[a collision-limit estimate on ωB97M-V//PBE0-D3(BJ)] gas-phase reaction Ta(SiH3)F4 → Ta(SiH3)F3 + F (remark: not checked against measurements): log10 of an upper bound on the high-pressure rate constant in s⁻¹ at 200 °C = -45.5, log10 of an upper bound on the high-pressure rate constant in s⁻¹ at 300 °C = -34.5, log10 of an upper bound on the high-pressure rate constant in s⁻¹ at 400 °C = -26.8
[a collision-limit estimate on PBE0-D3(BJ)] the gas-phase reaction Sc(OAc)3 → Sc(OAc)2 + OAc (remark: not checked against measurements): log10 of an upper bound on the high-pressure rate constant in s⁻¹ at 200 °C = -39.0, log10 of an upper bound on the high-pressure rate constant in s⁻¹ at 300 °C = -28.8, log10 of an upper bound on the high-pressure rate constant in s⁻¹ at 400 °C = -21.5
[a collision-limit estimate on ωB97M-V//PBE0-D3(BJ)] gas-phase reaction Rh(iPr-amd)(CO)2 → Rh(iPr-amd)(CO) + CO, iPr-amd: N,N'-diisopropylacetamidinato (remark: not checked against measurements): log10 of an upper bound on the high-pressure rate constant in s⁻¹ at 300 °C = 0.2
[a collision-limit estimate on CCSD(T)//PBE0-D3(BJ)] the gas-phase reaction GaMe2(O2CH) → GaMe2 + O2CH (remark: not checked against measurements; a large T1 diagnostic; the program warned about an electronic state): log10 of an upper bound on the high-pressure rate constant in s⁻¹ at 200 °C = -36.1, log10 of an upper bound on the high-pressure rate constant in s⁻¹ at 300 °C = -26.4, log10 of an upper bound on the high-pressure rate constant in s⁻¹ at 400 °C = -19.6
[a collision-limit estimate on r²SCAN-D4//PBE0-D3(BJ)] gas-phase reaction Zr(SiMe3)(OMe)3 → Zr(OMe)3 + SiMe3 (remark: not checked against measurements): log10 of an upper bound on the high-pressure rate constant in s⁻¹ at 400 °C = 1.9
[a collision-limit estimate on PBE0-D3(BJ)] gas-phase reaction SnCp2 → SnCp + Cp (remark: not checked against measurements): log10 of an upper bound on the high-pressure rate constant in s⁻¹ at 200 °C = -10.0, log10 of an upper bound on the high-pressure rate constant in s⁻¹ at 300 °C = -4.8, log10 of an upper bound on the high-pressure rate constant in s⁻¹ at 400 °C = -1.2
[a collision-limit estimate on ωB97M(2)//PBE0-D3(BJ)] gas-phase reaction Ni(CO)3(PH3) → Ni(CO)2(PH3) + CO (remark: not checked against measurements): log10 of an upper bound on the high-pressure rate constant in s⁻¹ at 200 °C = 0.4
[a collision-limit estimate on ωB97M-V//PBE0-D3(BJ)] gas-phase reaction LaCp2Et → LaCp2 + Et (remark: not checked against measurements): log10 of an upper bound on the high-pressure rate constant in s⁻¹ at 200 °C = -10.2, log10 of an upper bound on the high-pressure rate constant in s⁻¹ at 300 °C = -5.0, log10 of an upper bound on the high-pressure rate constant in s⁻¹ at 400 °C = -1.4
[a collision-limit estimate on r²SCAN-D4//PBE0-D3(BJ)] gas-phase reaction Hf(NMe2)(OMe)3 → Hf(OMe)3 + NMe2 (remark: not checked against measurements): log10 of an upper bound on the high-pressure rate constant in s⁻¹ at 200 °C = -18.9, log10 of an upper bound on the high-pressure rate constant in s⁻¹ at 300 °C = -12.2, log10 of an upper bound on the high-pressure rate constant in s⁻¹ at 400 °C = -7.5
[a collision-limit estimate on PBE0-D3(BJ)] gas-phase reaction ZrCp(OH)3 → ZrCp(OH)2 + OH (remark: not checked against measurements): log10 of an upper bound on the high-pressure rate constant in s⁻¹ at 200 °C = -34.8, log10 of an upper bound on the high-pressure rate constant in s⁻¹ at 300 °C = -25.8, log10 of an upper bound on the high-pressure rate constant in s⁻¹ at 400 °C = -19.4
[a collision-limit estimate on ωB97M-V//PBE0-D3(BJ)] gas-phase reaction La(OAc)3 → La(OAc)2 + OAc (remark: not checked against measurements): log10 of an upper bound on the high-pressure rate constant in s⁻¹ at 200 °C = -46.1, log10 of an upper bound on the high-pressure rate constant in s⁻¹ at 300 °C = -34.6, log10 of an upper bound on the high-pressure rate constant in s⁻¹ at 400 °C = -26.5
[a collision-limit estimate on CCSD(T)//PBE0-D3(BJ)] the gas-phase reaction Co(acac)(C4H6) → Co(acac) + butadiene, C4H6: butadiene, acac: acetylacetonato (remark: not checked against measurements; a ground state's spin is unsure; a large T1 diagnostic; the program warned about an electronic state): log10 of an upper bound on the high-pressure rate constant in s⁻¹ at 200 °C = -4.9, log10 of an upper bound on the high-pressure rate constant in s⁻¹ at 300 °C = -0.7, log10 of an upper bound on the high-pressure rate constant in s⁻¹ at 400 °C = 2.3
[a collision-limit estimate on PBE0-D3(BJ)] the gas-phase reaction AlMe2(tBu) → AlMe2 + tBu (remark: not checked against measurements): log10 of an upper bound on the high-pressure rate constant in s⁻¹ at 400 °C = -1.4
[a collision-limit estimate on CCSD(T)//PBE0-D3(BJ)] the gas-phase reaction [Ga(SiH3)3]2 → 2 Ga(SiH3)3 (remark: not checked against measurements): log10 of an upper bound on the high-pressure rate constant in s⁻¹ at 200 °C = 9.3, log10 of an upper bound on the high-pressure rate constant in s⁻¹ at 300 °C = 11.0, log10 of an upper bound on the high-pressure rate constant in s⁻¹ at 400 °C = 12.2
[a collision-limit estimate on ωB97M(2)//PBE0-D3(BJ)] the gas-phase reaction InMe2(OtBu) → InMe(OtBu) + Me (remark: not checked against measurements): log10 of an upper bound on the high-pressure rate constant in s⁻¹ at 400 °C = -1.9
[a collision-limit estimate on r²SCAN-D4//PBE0-D3(BJ)] the gas-phase reaction W(SiMe3)F5 → WF5 + SiMe3 (remark: not checked against measurements): log10 of an upper bound on the high-pressure rate constant in s⁻¹ at 200 °C = -2.1, log10 of an upper bound on the high-pressure rate constant in s⁻¹ at 300 °C = 1.7